Simulation summary

According to LC-ωPBE, Ge dangling bond with two Ge and one O back bonds near the Ge(001)/GeO2 interface (0.9 Å into the Ge from interface 1, total charge 0, reaction: Ge• + HF → Ge-F + H) (remark: one path at one site in one model; the path dips below its end; not checked against measurements) has an energy of the final state relative to the neutral dangling bond alone and HF in the gas of 1.28 eV.